Compound	System	Method	Remark	Result
rupture of the Si–N bond of Si(NH2)3-N(SiH3)2 (a model cluster for silicon nitride) by a water molecule with the aid of ethane-1,2-diamine in aqueous solution	associative pathway, 3 additional explicit waters, etchant concentration 1 mol/L	ωB97M-V/SMD//B3LYP-D4	this method missed its lab check; probably overstates the barrier, as another protonated group would leave first; ωB97M-V's Si-N barriers are far below those from measured etch rates	Gibbs energy barrier at 25 °C (largest rise from the reactants or any minimum reached first, even off the path) 88.8 kJ/mol; log10 of the Eyring rate per bond in s⁻¹ (25 °C, 1 mol/L of etchant) -2.8; log10 of the second-order Eyring rate constant per bond in L mol⁻¹ s⁻¹ (25 °C, dilute limit) -1.1
splitting of the silicon model compound Si(SiH3)2(OH)-SiH3 at the Si-Si bond by HF in water	plus 6 explicit H2O, etchant conc. 1 M, proceeding associatively on a path other than the lowest found	ωB97M-V/SMD//B3LYP-D4	this method missed its lab check	Gibbs energy barrier at 25 °C (largest rise from the reactants or any minimum reached first) 96.1 kJ/mol